- Ba<sub>3</sub>In<sub>2</sub>O<sub>5</sub>Te in P4/mmm, (001) slab: r²SCAN surface energy per unit area 0.51 J/m^2
- Sc<sub>2</sub>NiSi<sub>3</sub> in P6/mmm, (30-31) slab, no spin: r²SCAN surface energy per unit area 1.53 J/m^2
- Ru5Si3 in Pbam, (001) surface: r²SCAN surface energy per unit area 2.27 J/m^2
- PdAl3 in P21/m, (120) surface: r²SCAN surface energy per unit area 1.04 J/m^2
- alpha-Zn2V2O7 in C2/c, (001) surface: r²SCAN surface energy per unit area 0.68 J/m^2
- GeSb<sub>2</sub>Se<sub>4</sub> in R3m, (10-17) slab: r²SCAN+D4 (remark: may be polar) surface energy per unit area 0.37 J/m^2
- HfZr4TiSi4 in P4/m, (121) surface: r²SCAN surface energy per unit area 1.99 J/m^2
- rock salt GaN, (331) slab: r²SCAN surface energy per unit area 1.24 J/m^2
- ThFe2Al in Pmma, (001) surface: r²SCAN surface energy per unit area 1.06 J/m^2
- SbS in P21/c, (021) surface: r²SCAN+rVV10 surface energy per unit area 0.19 J/m^2
- NbPd<sub>2</sub> in Immm, (001) slab: r²SCAN surface energy per unit area 2.13 J/m^2
- Hf<sub>2</sub>CuAl<sub>3</sub> in R-3m, (11-23) slab: r²SCAN surface energy per unit area 1.97 J/m^2
- MnSc<sub>8</sub>Al<sub>7</sub>F<sub>48</sub> in P-1, (101) slab: r²SCAN surface energy per unit area 0.74 J/m^2
- Sr<sub>2</sub>Fe<sub>2</sub>O<sub>5</sub> in Fmmm, (101) slab: r²SCAN surface energy per unit area 1.02 J/m^2
- YAlO3 in Pnma, (121) surface: r²SCAN+rVV10 surface energy per unit area 1.90 J/m^2
- Ag<sub>2</sub>CdSiTe<sub>3</sub>Se in P1, (011) slab: r²SCAN surface energy per unit area 0.27 J/m^2
- Sm<sub>2</sub>As<sub>4</sub>O<sub>9</sub> in P-1, (100) slab: r²SCAN surface energy per unit area 0.30 J/m^2
- InNbO3 in Fd-3m, (331) surface: r²SCAN surface energy per unit area 0.81 J/m^2
- SrCu<sub>4</sub>Ag in Cmmm, (131) slab: r²SCAN surface energy per unit area 1.05 J/m^2
- CsSbS<sub>2</sub> in P2<sub>1</sub>/c, (10-2) slab: r²SCAN surface energy per unit area 0.17 J/m^2
- Hf<sub>4</sub>ON in P2<sub>1</sub>/c, (10-1) slab: r²SCAN surface energy per unit area 2.19 J/m^2
- TlBC<sub>4</sub>N<sub>4</sub> in I4<sub>1</sub>/a, (112) slab: r²SCAN surface energy per unit area 0.13 J/m^2
- A15 V<sub>3</sub>Si, (210) slab: r²SCAN surface energy per unit area 2.55 J/m^2
- Cd2SnSiAs4 in I-4, (121) surface: r²SCAN+rVV10 surface energy per unit area 0.82 J/m^2
- BaZnSbF in P4/nmm, (201) slab: r²SCAN+rVV10 surface energy per unit area 0.66 J/m^2
- Ni3Sn-type ZrNi<sub>3</sub>, (0001) slab, no spin: PBEsol surface energy per unit area 2.23 J/m^2
- Ti5Si3C in P63/mcm, (10-11) surface: r²SCAN surface energy per unit area 2.29 J/m^2
- Fe<sub>3</sub>Ge in Pm-3m, (111) slab: r²SCAN surface energy per unit area 1.79 J/m^2
- BaCu<sub>4</sub>As<sub>2</sub> in R-3m, (10-11) slab: r²SCAN surface energy per unit area 0.69 J/m^2
- chalcopyrite CdSnP2 in I-42d, (114) surface: r²SCAN surface energy per unit area 0.80 J/m^2
- Ti<sub>3</sub>Nb<sub>2</sub>Ga<sub>3</sub> in P6<sub>3</sub>/mcm, (10-10) slab: r²SCAN surface energy per unit area 2.11 J/m^2
- A15 Nb<sub>3</sub>Au, (310) slab: r²SCAN+rVV10 surface energy per unit area 2.71 J/m^2